Simulation summary

Q: What does vdW-DF-cx give for the (11-20) Ga2NP surface in R3m (5.3 Å film)?
A: The electron affinity is 4.39 eV.

Task: estimate the PBE result for the (10-10) surface of Al6As5P in P31m (18.1 Å film).
Answer: electron affinity 3.83 eV

Q: What does LDA give for the (001) ordered Sn0.25Si0.75 surface in Cmcm (8.0 Å film, hydrogen-capped)?
A: The electron affinity is 3.71 eV.

Task: estimate the HSE06+D3(BJ) result for a sheet of BiSb3Te6 in Pm (2 layers).
Answer: electron affinity 4.25 eV